Formula; Symmetry; Functional; Correction by diffusion Monte Carlo to the cohesive energy [eV per atom]
monoclinic ZrO2; P21/c; diffusion Monte Carlo on cohesion (with LDA's fixed nodes, against r²SCAN); 0.14
SF2; P42/mnm; diffusion Monte Carlo on cohesion (with LDA's fixed nodes, against r²SCAN+rVV10); -0.26
C5N4; R3c; diffusion Monte Carlo on cohesion (with LDA's fixed nodes, against r²SCAN+rVV10); -0.01
Ca(BrO3)2; Fdd2; diffusion Monte Carlo on cohesion (with LDA's fixed nodes, against r²SCAN); -0.17
Y3O3TeCl; P4/nmm; diffusion Monte Carlo on cohesion (with LDA's fixed nodes, against r²SCAN+rVV10); -0.08
K24Al2Si2Sb6P6Te; P-3; diffusion Monte Carlo on cohesion (with LDA's fixed nodes, against r²SCAN); -0.04
seifertite (SiO2); Pbcn; diffusion Monte Carlo on cohesion (with LDA's fixed nodes, against r²SCAN); 0.03
Be19N12S; P63/mmc; diffusion Monte Carlo on cohesion (with LDA's fixed nodes, against r²SCAN); -0.25
B6P; R-3m; diffusion Monte Carlo on cohesion (with LDA's fixed nodes, against r²SCAN); -0.12
C16TeS2; P1; diffusion Monte Carlo on cohesion (with LDA's fixed nodes, against r²SCAN+rVV10); -0.10
P2O5; Fdd2; diffusion Monte Carlo on cohesion (with LDA's fixed nodes, against r²SCAN); 0.00
CO2; Pa-3; diffusion Monte Carlo on cohesion (with LDA's fixed nodes, against r²SCAN+rVV10); -0.14
Cs4PH2I3; Fmm2; diffusion Monte Carlo on cohesion (with LDA's fixed nodes, against r²SCAN); 0.11
rutile MgF2; P42/mnm; diffusion Monte Carlo on cohesion (with LDA's fixed nodes, against r²SCAN); -0.02
Be2PCl; I-42d; diffusion Monte Carlo on cohesion (with LDA's fixed nodes, against r²SCAN); -0.20
Ca2C2Te; R-3m; diffusion Monte Carlo on cohesion (with LDA's fixed nodes, against r²SCAN); 0.03